| formula | symmetry | theory | result |
|---|---|---|---|
| tetragonal MgHf₂Ga₂ | No. 127 | DFT (PBE) | mass per unit volume 9.09 g cm⁻³; crystal binding energy relative to isolated atoms 4.29 eV/atom; electronic density of states at the Fermi level N(E_F) 0.38 per eV per atom |
| orthorhombic MgSnAsP | No. 24 | hybrid DFT (HSE06) | theoretical band gap E_g 1.72 eV |